First-principles data

tetragonal ZrPd$_{7}$As$_{2}$(100) (space group I4/mmm), 6.1 Å thin film | DFT-r2SCAN | surface energy γ: 1.4 J/m2
tetragonal TiRh$_{4}$Al$_{5}$(110) (space group P4/mmm), 6.3 Å thin film | HISS | calculated bandgap energy: 0.0 eV